HSE06 with spin-orbit coupling predicts that La3Ti2N5I2 [I4/mmm] has a theoretical band gap of 2.0 eV.